Calculated properties

Q: What does r2SCAN give for tetragonal Sc2CuN [P4/nmm, No. 129]?
A: The r2SCAN square-wire resistivity ρ (w = 8 nm, T = 300 K, any SOC correction included) is 37.2 μΩ cm, the Drude relaxation time at 300 K (r2SCAN, with any spin-orbit correction) is 13.1 fs, the electrical resistivity due to phonon scattering at 77 K in the Ziman approximation, using r2SCAN with any correction for spin-orbit interaction is 5.89 μΩ cm, the Drude plasma frequency from r2SCAN, SOC-corrected where applicable is 3.25 eV, the phonon-limited TCR at 300 K (r2SCAN, including any SOC correction) is 0.375 % per K and the resistivity anisotropy ρ_max/ρ_min is 36.22.

Q: What does r2SCAN give for tetragonal Zr2MoN2 [P4/nmm, No. 129] (spin-orbit: if heavy)?
A: The r2SCAN square-wire resistivity ρ (w = 8 nm, T = 300 K, any SOC correction included) is 24.6 μΩ cm.

Task: estimate the r2SCAN result for rhombohedral Co5Si9P [R3m, No. 160] (spin-orbit: if heavy).
Answer: r2SCAN square-wire resistivity ρ (w = 8 nm, T = 300 K, any SOC correction included) 22.4 μΩ cm

Task: estimate the r2SCAN result for Pd5CuZn3 [I4mm] (spin-orbit: if heavy).
Answer: r2SCAN square-wire resistivity ρ (w = 8 nm, T = 300 K, any SOC correction included) 22.8 μΩ cm

Task: estimate the r2SCAN result for tetragonal YB2C2 [I4/mcm, No. 140].
Answer: r2SCAN square-wire resistivity ρ (w = 8 nm, T = 300 K, any SOC correction included) 34.3 μΩ cm, Drude relaxation time at 300 K (r2SCAN, with any spin-orbit correction) 10.1 fs, electrical resistivity due to phonon scattering at 77 K in the Ziman approximation, using r2SCAN with any correction for spin-orbit interaction 1.22 μΩ cm, Drude plasma frequency from r2SCAN, SOC-corrected where applicable 5.21 eV, phonon-limited TCR at 300 K (r2SCAN, including any SOC correction) 0.478 % per K and ratio of worst-direction to best-direction resistivity in r2SCAN, after any SOC correction 1.20

Task: estimate the r2SCAN result for hexagonal BaAg4Zn [P-6m2, No. 187] (spin-orbit: if heavy).
Answer: r2SCAN square-wire resistivity ρ (w = 8 nm, T = 300 K, any SOC correction included) 13.7 μΩ cm

Q: What does r2SCAN give for tetragonal Nb3TcSi8 [P4/mmm, No. 123] (spin-orbit: if heavy)?
A: The r2SCAN square-wire resistivity ρ (w = 8 nm, T = 300 K, any SOC correction included) is 26.2 μΩ cm.

Task: estimate the r2SCAN result for trigonal Ca3AsSe [P3m1, No. 156] (spin-orbit: if heavy).
Answer: r2SCAN square-wire resistivity ρ (w = 8 nm, T = 300 K, any SOC correction included) 140.4 μΩ cm

Task: estimate the r2SCAN result for hexagonal Ni3Ga2Al [P-6m2, No. 187] (spin-orbit: if heavy).
Answer: r2SCAN square-wire resistivity ρ (w = 8 nm, T = 300 K, any SOC correction included) 6.2 μΩ cm

Q: What does r2SCAN give for Sc2ZnB6 [Cmmm]?
A: The r2SCAN square-wire resistivity ρ (w = 8 nm, T = 300 K, any SOC correction included) is 16.6 μΩ cm, the Drude relaxation time at 300 K (r2SCAN, with any spin-orbit correction) is 19.7 fs, the electrical resistivity due to phonon scattering at 77 K in the Ziman approximation, using r2SCAN with any correction for spin-orbit interaction is 0.68 μΩ cm, the Drude plasma frequency from r2SCAN, SOC-corrected where applicable is 4.09 eV, the temperature coefficient of the phonon-limited resistivity at 300 K is 0.529 % per K and the ratio of worst-direction to best-direction resistivity in r2SCAN, after any SOC correction is 4.00.

Q: What does r2SCAN give for hexagonal ordered Zr0.5Ti0.5B2 [P6/mmm, No. 191] (spin-orbit: if heavy)?
A: The r2SCAN square-wire resistivity ρ (w = 8 nm, T = 300 K, any SOC correction included) is 26.4 μΩ cm.

Task: estimate the r2SCAN result for BaCu [P63/mmc] (spin-orbit: if heavy).
Answer: r2SCAN square-wire resistivity ρ (w = 8 nm, T = 300 K, any SOC correction included) 50.4 μΩ cm

Task: estimate the r2SCAN result for cubic NiZnAs [F-43m, No. 216] (spin-orbit: if heavy).
Answer: r2SCAN square-wire resistivity ρ (w = 8 nm, T = 300 K, any SOC correction included) 29.0 μΩ cm

Q: What does r2SCAN give for rhombohedral Rh3B2 [R-3c, No. 167] (spin-orbit: if heavy)?
A: The r2SCAN square-wire resistivity ρ (w = 8 nm, T = 300 K, any SOC correction included) is 26.3 μΩ cm.

Q: What does r2SCAN give for rhombohedral V2NH [R-3m, No. 166] (spin-orbit: if heavy)?
A: The r2SCAN square-wire resistivity ρ (w = 8 nm, T = 300 K, any SOC correction included) is 29.9 μΩ cm.

Task: estimate the r2SCAN result for tetragonal MgZr2N3 [I4/mmm, No. 139] (spin-orbit: if heavy).
Answer: r2SCAN square-wire resistivity ρ (w = 8 nm, T = 300 K, any SOC correction included) 30.0 μΩ cm

Q: What does r2SCAN give for tetragonal RuPdAl2 [P4/mmm, No. 123] (spin-orbit: if heavy)?
A: The r2SCAN square-wire resistivity ρ (w = 8 nm, T = 300 K, any SOC correction included) is 24.0 μΩ cm.

Q: What does r2SCAN give for NiCu3Zn2 [P4/mmm] (spin-orbit: if heavy)?
A: The r2SCAN square-wire resistivity ρ (w = 8 nm, T = 300 K, any SOC correction included) is 14.4 μΩ cm.

Task: estimate the r2SCAN result for CoNiSi4 [P4/mmm].
Answer: r2SCAN square-wire resistivity ρ (w = 8 nm, T = 300 K, any SOC correction included) 23.4 μΩ cm, Drude relaxation time at 300 K (r2SCAN, with any spin-orbit correction) 22.6 fs, electrical resistivity due to phonon scattering at 77 K in the Ziman approximation, using r2SCAN with any correction for spin-orbit interaction 0.50 μΩ cm, Drude plasma frequency from r2SCAN, SOC-corrected where applicable 5.85 eV, phonon-limited TCR at 300 K (r2SCAN, including any SOC correction) 0.429 % per K and ratio of worst-direction to best-direction resistivity in r2SCAN, after any SOC correction 1.14

Task: estimate the r2SCAN result for orthorhombic Sc2MgB6 [Pmma, No. 51].
Answer: r2SCAN square-wire resistivity ρ (w = 8 nm, T = 300 K, any SOC correction included) 19.1 μΩ cm, Drude relaxation time at 300 K (r2SCAN, with any spin-orbit correction) 16.8 fs, electrical resistivity due to phonon scattering at 77 K in the Ziman approximation, using r2SCAN with any correction for spin-orbit interaction 0.43 μΩ cm, Drude plasma frequency from r2SCAN, SOC-corrected where applicable 4.07 eV, temperature coefficient of the phonon-limited resistivity at 300 K 0.573 % per K and ratio of worst-direction to best-direction resistivity in r2SCAN, after any SOC correction 2.64

Task: estimate the r2SCAN result for tetragonal V8O [P42/mnm, No. 136].
Answer: r2SCAN square-wire resistivity ρ (w = 8 nm, T = 300 K, any SOC correction included) 30.5 μΩ cm, Drude relaxation time at 300 K (r2SCAN, with any spin-orbit correction) 9.4 fs, electrical resistivity due to phonon scattering at 77 K in the Ziman approximation, using r2SCAN with any correction for spin-orbit interaction 3.73 μΩ cm, Drude plasma frequency from r2SCAN, SOC-corrected where applicable 3.59 eV, temperature coefficient of the phonon-limited resistivity at 300 K 0.397 % per K and ratio of worst-direction to best-direction resistivity in r2SCAN, after any SOC correction 2.44

Q: What does r2SCAN give for tetragonal Sc2ZnC [P4/nmm, No. 129] (spin-orbit: if heavy)?
A: The r2SCAN square-wire resistivity ρ (w = 8 nm, T = 300 K, any SOC correction included) is 39.2 μΩ cm.

Q: What does r2SCAN give for CaYH4 [P4/mmm] (spin-orbit: if heavy)?
A: The r2SCAN square-wire resistivity ρ (w = 8 nm, T = 300 K, any SOC correction included) is 39.4 μΩ cm.

Task: estimate the r2SCAN result for tetragonal SrZnAl3 [I4mm, No. 107] (spin-orbit: if heavy).
Answer: r2SCAN square-wire resistivity ρ (w = 8 nm, T = 300 K, any SOC correction included) 30.8 μΩ cm

Task: estimate the r2SCAN result for orthorhombic Co2GaAs [Pmm2, No. 25] (spin-orbit: if heavy).
Answer: r2SCAN square-wire resistivity ρ (w = 8 nm, T = 300 K, any SOC correction included) 4.4 μΩ cm

Task: estimate the r2SCAN result for tetragonal Ru2Si [I4/mmm, No. 139] (spin-orbit: if heavy).
Answer: r2SCAN square-wire resistivity ρ (w = 8 nm, T = 300 K, any SOC correction included) 28.2 μΩ cm

Task: estimate the r2SCAN result for Sc3As2S [P63/mmc] (spin-orbit: if heavy).
Answer: r2SCAN square-wire resistivity ρ (w = 8 nm, T = 300 K, any SOC correction included) 35.3 μΩ cm

Q: What does r2SCAN give for trigonal Li5Al4 [P-3m1, No. 164] (spin-orbit: if heavy)?
A: The r2SCAN square-wire resistivity ρ (w = 8 nm, T = 300 K, any SOC correction included) is 29.7 μΩ cm.

Task: estimate the r2SCAN result for orthorhombic Ti5VGe12 [F222, No. 22] (spin-orbit: if heavy).
Answer: r2SCAN square-wire resistivity ρ (w = 8 nm, T = 300 K, any SOC correction included) 35.9 μΩ cm

Q: What does r2SCAN give for hexagonal MoN [P-6m2, No. 187] (spin-orbit: if heavy)?
A: The r2SCAN square-wire resistivity ρ (w = 8 nm, T = 300 K, any SOC correction included) is 26.7 μΩ cm.

Q: What does r2SCAN give for Ti4CN3 [Pm-3m]?
A: The r2SCAN square-wire resistivity ρ (w = 8 nm, T = 300 K, any SOC correction included) is 23.5 μΩ cm, the Drude relaxation time at 300 K (r2SCAN, with any spin-orbit correction) is 6.6 fs, the electrical resistivity due to phonon scattering at 77 K in the Ziman approximation, using r2SCAN with any correction for spin-orbit interaction is 1.17 μΩ cm, the Drude plasma frequency from r2SCAN, SOC-corrected where applicable is 6.54 eV, the phonon-limited TCR at 300 K (r2SCAN, including any SOC correction) is 0.452 % per K and the ratio of worst-direction to best-direction resistivity in r2SCAN, after any SOC correction is 1.00.

Q: What does r2SCAN give for rhombohedral Sc2PS [R-3m, No. 166] (spin-orbit: if heavy)?
A: The r2SCAN square-wire resistivity ρ (w = 8 nm, T = 300 K, any SOC correction included) is 31.2 μΩ cm and the phonon-limited mass resistivity at 300 K is 51.5 μΩ cm g/cm³.